## P63mc phase of AlN incorporating 1.3×10²¹ Sn atoms per cm³ in place of 2.78% of its Al atoms, neutral dopants in a periodic supercell, undoped r2SCAN lattice parameters, without SOC
TASK on r²SCAN geometries results
remark: not checked against measurements
calculated mean energy of the majority-spin Sn s level in the gap (above the valence band edge): 3.97 eV
calculated bottom of the majority-spin Sn s level in the gap (above the valence band edge): 3.82 eV
calculated top of the majority-spin Sn s level in the gap (above the valence band edge): 4.04 eV
filling of the majority-spin Sn s level in the gap: 100 %
share on Sn of the majority-spin Sn s level in the gap: 31 %